Computed values

Q³ α-cristobalite SiO₂(101) surface (4.9 SiOH nm⁻²), band of the Si-O stretch of O bonded to Hf and Si (mixed with the Hf-O stretch of O bonded to Hf and Si; one mode per cell) at the reacting site before the step Hf-O-H* + Ti(OMe)4 → Hf-O-Ti(OMe)3* + MeOH (earlier: HfCl4 binds at O-H and loses Cl as HCl, then H2O replaces the grafted group's Cl with OH, releasing HCl (three times)), 1.6 nm² cell
functional: rev-vdW-DF2
remark: not checked against measurements
surface-normal component of the infrared intensity per cell: 350 km/mol

H/Si(110) (H-capped everywhere but the reacting site), band of the torsion of SiH bonded to Ge (mixed with the bend of H bonded to two Si; one mode per cell) at the reacting site after the step SiH2Cl* → SiH* + HCl(g) (at two bonded surface atoms (Ge-SiH2Cl and Ge-H)), 1.3 nm² cell
functional: PBEsol
remark: not checked against measurements; the product may have lower forms
surface-normal component of the infrared intensity per cell: 1.1 km/mol

OH-terminated amorphous HfO₂ (6.7 OH nm⁻²), band of the O-H stretch of hydrogen-bonded OH bonded to Hf (one mode per cell) at the reacting site before the step O-H* + MoO2Cl2 → O-MoO2Cl* + HCl, 1.2 nm² cell
functional: rev-vdW-DF2
remark: not checked against measurements; one small patch, and a learned potential made the glass
surface-normal component of the infrared intensity per cell: 36 km/mol